Simulation summary

ZnBe2Se3 [No. 9], p-type carriers by HSE06 + SOC => highest power factor over relaxation time (300 K) 7.2 ×10¹⁰ W/(m K² s), highest power factor over relaxation time (600 K) 24 ×10¹⁰ W/(m K² s), highest power factor over relaxation time (900 K) 47 ×10¹⁰ W/(m K² s)